Simulation summary

We ran hybrid DFT (HSE06) on a Si vacancy near the interface of HfO2/SiO2 on Si(110) (0.6 Å into the Si from interface 4, the lower (110) face of Si against SiO2, at a site bonded to 1 O + 3 Si) (remark: one site in one model; a metastable level; includes a wider rearrangement of the stack; not converged with the cell's size; this method missed its lab check) and found that its E − Ev of Si for the vertical +2 → +1 transition is 0.75 eV, its energy gained by relaxing the defect in charge state +1 from the geometry of charge state +2 is 0.43 eV, its E − Ev of Si for the vertical +1 → +2 transition is -0.10 eV, its energy gained by relaxing the defect in charge state +2 from the geometry of charge state +1 is 0.42 eV and its ΔQ (+2/+1) is 2.9 amu^½ Å.
When interstitial H near the Si(001)/HfO₂ interface (7.9 Å into the Si from interface 2, lower (001) face of Si against HfO₂, bonded to 2 Si at charge +1 and to 1 Si at charge -1) is calculated with hybrid DFT (HSE06) (remark: one site in one model; a metastable level; this method missed its lab check), the E − Ev of Si for the vertical +1 → 0 transition is 0.98 eV, the energy gained by relaxing the defect in charge state 0 from the geometry of charge state +1 is 0.13 eV, the E − Ev of Si for the vertical 0 → +1 transition is 0.75 eV, the energy gained by relaxing the defect in charge state +1 from the geometry of charge state 0 is 0.11 eV and the ΔQ (+1/0) is 3.4 amu^½ Å.